First-principles data

compound	symmetry	system	method	result
Mg2Co3Zn	P63/mmc	-	DFT (r2SCAN)	highest magnetic moment on any atom 1.67 μ_B; net magnetization 0.60 T; magnitude of the spin polarization at the Fermi level 35 %; FM stabilisation energy against the most favourable competing order 16 meV per magnetic atom
Cs1 K1 S3	Cmc21	-	r2SCAN+rVV10	volume per atom 30.7 Å3/atom
CrVO3(PO4)	P1	-	r2SCAN+U	volume per atom 11.8 Å3/atom
CsCl-type LaZn	-	(211)-oriented surface	DFT (r2SCAN)	surface formation energy 0.94 J/m2
Co1 Cs1 Fe1 O4	I-4	transition: Curie	r2SCAN linear response, mean field	mean-field T_C from linear-response exchange parameters 2410 K
tetragonal Rb2KScF6	-	-	hybrid DFT (HSE06)	calculated minimum direct band gap 8.89 eV
VRh3Ge2	Pmc21	-	DFT (r2SCAN)	ρ_calc 9.78 g/cc; energy relative to the most stable decomposition products 57 meV per atom; energy of cohesion 5.28 eV per atom; D(E_F) 0.42 per eV per atom
skutterudite rhodium triantimonide	-	-	hybrid DFT (HSE06)	calculated minimum direct band gap 0.13 eV
Br3 Cl2 Rb3 V1	P63/mcm	-	r2SCAN+U	volume per atom 30.9 Å3/atom
LaMg4Pt2	P42/mnm	-	DFT (PBE)	ΔH_f -0.70 eV per atom
Rb4Ge4Si3O16	R3m	-	DFT (r2SCAN)	net magnetization 0.00 μB per atom
Co4 Mn1 Sn1 Zr2	I41/amd	-	DFT (PBE)	calculated energy gap 0.00 eV